Computed values

compound; space group; case; functional; remark; hole eff. mass (directional harmonic avg.) [m0]
CaHgF4 (calcium mercury fluoride); Cmmm, no. 65; -; PBEsol; doubtful; 2.208
B2HfMgO6; R-3, no. 148; -; LDA; -; 2.077
ordered SnS0.6Se1.4; Cm, no. 8; +0.8% (010) biaxial strain; PBE+D3(BJ); doubtful; 0.778
Ga3InSSe3; P3m1, no. 156; -2% (0001) biaxial strain; PBEsol; -; 0.294